At the HSE level, a neutral Au vacancy (site 2 of 4) in PdAu7Ag4 [P-1] (24-atom cell) shows a density of states within about 0.4 eV of the Fermi energy of 0.234 states/eV per atom.
At the rVV10 level, Pt<sub>5</sub>PdSe<sub>12</sub> [C2/m] shows a density of states within about 0.4 eV of the Fermi energy of 0.296 states/eV per atom.
At the HSE level, the neutral point defect Br<sub>i</sub> in ruthenium tribromide (RuBr<sub>3</sub>) [P6<sub>3</sub>/mcm] (24 atoms per supercell) (remark: doubtful: the run may have ended in a false, metastable or unconverged electronic or spin state) shows a density of states within about 0.4 eV of the Fermi energy of 0.265 states/eV per atom.
According to GGA-PBEsol, La2NiN2 [I4/mmm] (remark: doubtful: the average over energy may be far from the value at the Fermi level itself, and can even change the other way) has a density of states within about 0.4 eV of the Fermi energy of 0.413 states/eV per atom.